Simulation summary

Calculations on a Ti_Mo[0] center (next to 2 Co, 10 Mo and 2 Ti) in TiMo6Co in C2/m (24 atoms per supercell, pure elements as reference) with PBEsol yield a formation energy of -0.56 eV.
With PET-MAD-S 1.6 (machine-learned potential), we obtain for a neutral Se vacancy (site 5 of 6) in MgPb3Sn2Se6 in P3m1 (36-atom cell, from the pure elements) a formation energy of 2.69 eV.